When a Cl atom (in BCl2; bonded to B; one of 2 alike) of reacted BCl3 (split into CH3BCl2 (with CH3 from the slab, with no bond to the surface) and Cl (on Si)) on amorphous SiO2 terminated with 2.1 OSiMe3 and 2.1 OH per nm² (coverage 0.69 per nm²) is calculated with r2SCAN ΔSCF on r2SCAN+rVV10 geometries (remark: its lab check passed, but had no case like this; one small patch, and a learned potential made the glass; the surface is metastable, as it has a lower form; other products may be lower), the Cl 2p3/2 BE (vs. E_vac of the adsorbate-free surface, one-point calibration to experiment) is 205.09 eV. When a Cl atom (in AlCl2; bonded to Al, and to Cu of the surface) of the adsorbed product of the step AlCl3 → AlCl2* + Cl* on clean Cu(111) surface (coverage 1.14 per nm²) is calculated with RPBE ΔSCF on r2SCAN+rVV10 geometries (remark: its lab check passed, but had no case like this; the product may have lower forms), the BE(Cl 2p3/2) relative to the Fermi edge with single-line experimental calibration is 198.55 eV. When a Cl atom (bonded to 3 Mo of the surface; one of 4 alike) of reacted GeCl4 (split into Ge (on Mo) and 4 × Cl (on Mo)) on clean Mo(110) surface (coverage 0.89 per nm²) is calculated with r2SCAN ΔSCF on r2SCAN+rVV10 geometries (remark: its lab check passed, but had no case like this; other products may be lower), the BE(Cl 2p3/2) relative to the Fermi edge with single-line experimental calibration is 199.29 eV. We ran HSE06 ΔSCF on r2SCAN+rVV10 geometries on a Cl atom (bonded to Si; Cl-Si 2.21 Å) of intact adsorbed Si2Cl6 on bare monoclinic ZrO2(-111) (coverage 0.75 per nm²) (remark: its lab check passed, but had no case like this; at best metastable, as a reacted form is lower) and found that its Cl 2p3/2 BE (vs. E_vac of the adsorbate-free surface, one-point calibration to experiment) is 203.25 eV. We ran PBEsol ΔSCF on r2SCAN+rVV10 geometries on a Cl atom (bonded to Zr; accepting an H bond from O; one of 4 alike) of intact adsorbed ZrCl4 on hydroxylated MgO(111) substrate with 13.1 × 10¹⁴ bridging OH groups/cm² (coverage 1.09 per nm²) (remark: its lab check passed, but had no case like this) and found that its Cl 2p3/2 BE (vs. E_vac of the adsorbate-free surface, one-point calibration to experiment) is 200.76 eV. When a Cl atom (bonded to Si; one of 2 alike) of intact adsorbed SiMeCl3 on 0.25 ML O(hcp)/Ru(0001)-(2×2) (coverage 0.99 per nm²) is calculated with r2SCAN ΔSCF on r2SCAN+rVV10 geometries (remark: its lab check passed, but had no case like this; at best metastable, as a reacted form is lower; the hole is probably overscreened in this small cell; a charge-transfer final state, so the main line may lie higher), the BE(Cl 2p3/2) relative to the Fermi edge with single-line experimental calibration is 200.49 eV. We ran PBEsol ΔSCF on r2SCAN+rVV10 geometries on a Cl atom (in Cl4W; bonded to W, and to Pt of the surface) of the adsorbed product of the step WCl5 → WCl4* + Cl* on clean Pt(111) surface (coverage 0.94 per nm²) (remark: its lab check passed, but had no case like this; the program warned about the relaxation's electronic state; the product may have lower forms) and found that its BE(Cl 2p3/2) relative to the Fermi edge with single-line experimental calibration is 197.93 eV. When a Cl atom (in Cl4Ta; bonded to Ta, and to Al of the surface; one of 3 alike) of reacted TaCl5 (split into Cl4Ta (on Al and N) and Cl (on Al)) on bare AlN(10-10) surface (coverage 1.08 per nm²) is calculated with r2SCAN ΔSCF on r2SCAN+rVV10 geometries (remark: its lab check passed, but had no case like this; other products may be lower), the Cl 2p3/2 BE (vs. E_vac of the adsorbate-free surface, one-point calibration to experiment) is 204.58 eV. We ran PBEsol ΔSCF on r2SCAN+rVV10 geometries on a Cl atom (bonded to 4 Ta of the surface) of reacted MoCl5 (split into Mo (on Ta) and 5 × Cl (on Ta)) on clean Ta(110) surface (coverage 0.81 per nm²) (remark: its lab check passed, but had no case like this; other products may be lower) and found that its BE(Cl 2p3/2) relative to the Fermi edge with single-line experimental calibration is 199.88 eV. We ran PBEsol ΔSCF on r2SCAN+rVV10 geometries on a Cl atom (bonded to Si of the surface; one of 2 alike) of intact adsorbed InCl3 on clean NiSi(010) surface (indexed in Pnma with b as the shortest axis) (coverage 0.89 per nm²) (remark: its lab check passed, but had no case like this; the thin slab distorts; the surface is metastable, as it has a lower form; partly dissociated, with a bond stretched by over 18%; at best metastable, as a reacted form is lower) and found that its BE(Cl 2p3/2) relative to the Fermi edge with single-line experimental calibration is 198.91 eV. When an added Cl atom (bonded to 4 In at 2.43 to 2.79 Å; 2.5 Å into the bixbyite In2O3 from the interface) at an O vacancy with added Cl (charge +1; 2.5 Å into the bixbyite In2O3 from the interface) in a stack of a-Al2O3 on bixbyite-type In2O3(001) is calculated with HSE06 ΔSCF (remark: atoms' shifts narrowly missed their lab check; one small model of the interface; includes a wider rearrangement of the stack), the core-level Cl 2p3/2 binding energy (from the valence band maximum of bixbyite In2O3, calibrated to one measured line) is 197.11 eV. We ran HSE06 ΔSCF on r2SCAN+rVV10 geometries on a Cl atom (in Cl2Si; bonded to Si; one of 2 alike) of the adsorbed product of the step SiCl3* → SiCl2* + Cl* (earlier: Si2Cl6 dissociates at its bond to SiCl3; SiCl3 = trichlorosilyl) on adsorbate-free wurtzite-type ZnO(10-10) (coverage 0.75 per nm²) (remark: its lab check passed, but had no case like this; the product may have lower forms) and found that its Cl 2p3/2 BE (vs. E_vac of the adsorbate-free surface, one-point calibration to experiment) is 205.58 eV. We ran HSE06 ΔSCF on r2SCAN+rVV10 geometries on a Cl atom (in Cl2MoO2; bonded to Mo; one of 2 alike) of reacted MoO2Cl2 (turned into Cl3MoO2 (with Cl from the slab, on Si)) on Cl-terminated Si0.5Ge0.5(100)-(2×1) (one Cl per dimer atom) (coverage 0.82 per nm²) (remark: its lab check passed, but had no case like this; one random arrangement of the alloy; other products may be lower; less sure, as electrons probably drifted into a level that the hole pulls down) and found that its Cl 2p3/2 BE (vs. E_vac of the adsorbate-free surface, one-point calibration to experiment) is 203.95 eV. We ran RPBE ΔSCF on r2SCAN+rVV10 geometries on a Cl atom (bonded to Nb; Cl-Nb 2.28 Å; one of 2 alike) of intact adsorbed NbCl5 on Ir(111)-(2×2) with 0.25 ML of O in fcc sites (coverage 0.98 per nm²) (remark: its lab check passed, but had no case like this; partly dissociated, with a bond stretched by over 18%; at best metastable, as a reacted form is lower; a bond of the surface opens) and found that its BE(Cl 2p3/2) relative to the Fermi edge with single-line experimental calibration is 198.00 eV. We ran r2SCAN ΔSCF on r2SCAN+rVV10 geometries on a Cl atom (bonded to Si) of intact adsorbed SiH3Cl on bare TiN(100) (coverage 0.86 per nm²) (remark: its lab check passed, but had no case like this; at best metastable, as a reacted form is lower; the hole is probably overscreened in this small cell; a charge-transfer final state, so the main line may lie higher) and found that its BE(Cl 2p3/2) relative to the Fermi edge with single-line experimental calibration is 199.33 eV. When a Cl atom (bonded to 2 Ga of the surface) of reacted BCl3 (split into BCl2 (on Ga and O) and Cl (on Ga)) on bare β-Ga2O3(010) (coverage 0.73 per nm²) is calculated with r2SCAN ΔSCF on r2SCAN+rVV10 geometries (remark: its lab check passed, but had no case like this; the surface is metastable, as it has a lower form; other products may be lower), the Cl 2p3/2 BE (vs. E_vac of the adsorbate-free surface, one-point calibration to experiment) is 205.18 eV. We ran HSE06 ΔSCF on r2SCAN+rVV10 geometries on a Cl atom (in ClF; bonded to F, and to O of the surface) of reacted ClF3 (split into ClF (on O) and 2 × F (on Hf)) on bare (001) surface of monoclinic HfO2 (coverage 0.95 per nm²) (remark: its lab check passed, but had no case like this; the surface is metastable, as it has a lower form; other products may be lower; less sure, as electrons probably drifted into a level that the hole pulls down) and found that its Cl 2p3/2 BE (vs. E_vac of the adsorbate-free surface, one-point calibration to experiment) is 209.80 eV. When a Cl atom (bonded to 3 Rh of the surface) of the adsorbed product of the step TaCl5 → TaCl4* + Cl* on clean Rh(111) surface (coverage 1.01 per nm²) is calculated with RPBE ΔSCF on r2SCAN+rVV10 geometries (remark: its lab check passed, but had no case like this; the product may have lower forms), the BE(Cl 2p3/2) relative to the Fermi edge with single-line experimental calibration is 198.60 eV. When a Cl atom (in Cl2Ti; bonded to Ti, and to W of the surface; one of 2 alike) of the adsorbed product of the step TiCl3* → TiCl2* + Cl* (earlier: TiCl4 dissociates at its bond to Cl) on clean W(110) surface (coverage 0.88 per nm²) is calculated with PBEsol ΔSCF on r2SCAN+rVV10 geometries (remark: its lab check passed, but had no case like this; the product may have lower forms), the BE(Cl 2p3/2) relative to the Fermi edge with single-line experimental calibration is 198.96 eV. We ran PBEsol ΔSCF on r2SCAN+rVV10 geometries on a Cl atom (bonded to Si, and to La of the surface) of intact adsorbed SiMe3Cl on bare hexagonal La2O3(0001) (coverage 0.83 per nm²) (remark: its lab check passed, but had no case like this; at best metastable, as a reacted form is lower; a little less sure, as it converged slowly) and found that its Cl 2p3/2 BE (vs. E_vac of the adsorbate-free surface, one-point calibration to experiment) is 204.71 eV.